Calculated properties

Ni3FeSe4 (#215) by r²SCAN -> strain at the best match to Ge(001) that keeps its symmetry 5.5 %, smallest cell that fits Ge(001) within 2% 145 Å², strain at the best simple match to Ge(001) that keeps its symmetry 5.5 %, strain at the best simple match to Ge(001) 5.5 %